Si-terminated A15-type trimolybdenum silicide (110)–lead(001) interface; r2SCAN+rVV10; work of separation 1.27 J/m2; effective work of adhesion min(W_sep, 2γ_metal) 0.93 J/m2; Young's contact angle 0 degrees; interlayer distance at the interface 2.17 Å
Ti4O5(001) on thulium(10-11); r2SCAN+rVV10; work of separation 2.24 J/m2; minimum distance across the interface d_min 2.18 Å; work function of Ti4O5 minus that of Tm -1.29 eV
Bi(0001) on Ta-ended Ta2AlC(0001) (211 MAX structure); r2SCAN+rVV10; work of separation 1.76 J/m2; effective work of adhesion min(W_sep, 2γ_metal) 0.62 J/m2; Young's contact angle 0 degrees; interlayer distance at the interface 2.47 Å
I41/a BaMoO4(001) on Pnma Sb2Se3(100); r2SCAN+rVV10; work of separation 0.27 J/m2; minimum distance across the interface d_min 2.88 Å; interface dipole 0.01 eV
tin sesquisulfide (001) on arsenic trisulfide (010); r2SCAN+rVV10; work of separation 0.24 J/m2; minimum distance across the interface d_min 3.25 Å; interface dipole 0.09 eV
ditantalum nitride (0001) on iron distannide (110); r2SCAN+rVV10; work of separation 3.67 J/m2; minimum distance across the interface d_min 2.72 Å; work function of Ta2N minus that of FeSn2 0.41 eV
platinum(100) on NdCuS2(011); r2SCAN+rVV10 (remark: this method failed a lab check: work of separation); work of separation 2.30 J/m2
titanium disilicide (010) (Cmcm) on Cr5B3(001); r2SCAN+rVV10; work of separation 6.05 J/m2; minimum distance across the interface d_min 2.06 Å; work function of TiSi2 minus that of Cr5B3 -0.70 eV